MgSc2Se4 (R-3m) | RPA@r2SCAN | E_form: -1.53 eV per atom
CaMgScAg3 (#139) | r2SCAN+D3(BJ)-ATM | E_form: -0.24 eV per atom
Y4GaAs5 (#44) | LAK (remark: doubtful: it includes the strain energy of another functional's geometry) | E_form: -0.98 eV per atom
ordered CdS0.875Se0.125 (#156) | HSE (remark: doubtful: it includes the strain energy of another functional's geometry) | E_form: -0.74 eV per atom
TaFeIrAl (F-43m) | mBEEF | E_form: -0.69 eV per atom
AuSbO4 (#82) | GGA-PBEsol (remark: doubtful: two programs disagree under PBEsol) | E_form: -0.60 eV per atom
Nb2AgC (R-3m) | GGA-PBEsol | E_form: -0.30 eV per atom
TiTaWAl (#99) | BEEF-vdW | E_form: -0.22 eV per atom
NiCu3Ag2 (#164) | vdW-DF-cx | E_form: 0.15 eV per atom
ScPdPtZn (#216) | MS1 | E_form: -0.90 eV per atom
Ti2TaAl (#225) | r²SCAN | E_form: -0.20 eV per atom
Zr3V3C2N4 (P3m1) | r²SCAN | E_form: -1.23 eV per atom